Calculated properties

InGa2As2Sb [Imm2], (100) surface, 8.4 Å film
functional: PBEsol+D3(BJ)
IP: 4.74 eV

scheelite-type potassium pertechnetate(001), 12.6 Å slab
functional: HSE06
IP: 8.73 eV

trigonal CrCdO<sub>6</sub>I(11-20) [P312], 5.1 Å slab
functional: PBEsol
remark: not the ground state
IP: 5.62 eV

cubic IrBiTe(001) [P2<sub>1</sub>3], 13.0 Å slab
functional: HSE06
IP: 4.90 eV

orthorhombic BaMgO<sub>2</sub>(010) [Pnma], 6.9 Å slab
functional: r²SCAN
remark: doubtful: the cells may differ in a second way, such as a distortion that only some of them made, so their differences needn't come from the stated change
IP: 4.82 eV

rhombohedral Cs<sub>5</sub>AuAs<sub>2</sub>(11-20) [R-3m], 9.2 Å slab
functional: HSE12
IP: 2.16 eV

triclinic BaAgF<sub>5</sub>(001) [P-1], 7.6 Å slab
functional: r²SCAN
IP: 8.78 eV

orthorhombic BaAg<sub>2</sub>GeS<sub>4</sub>(001) [I222], 8.0 Å slab
functional: LDA
IP: 5.66 eV

Sr3As2 [Immm], (010) surface, 11.9 Å film
functional: rev-vdW-DF2
IP: 3.15 eV

AsS2 [C2], sheet, 2 layers
functional: optB86b-vdW
remark: doubtful: the cells may differ in a second way, such as a distortion that only some of them made, so their differences needn't come from the stated change
IP: 5.73 eV

monoclinic Rb<sub>2</sub>CaZn<sub>2</sub>Se<sub>4</sub>(010) [C2/m], 8.2 Å slab
functional: BEEF-vdW
IP: 4.43 eV

cubic SiSn(001) [I2<sub>1</sub>3], H-passivated thin film, t = 3.6 Å
functional: HSE06
IP: 5.10 eV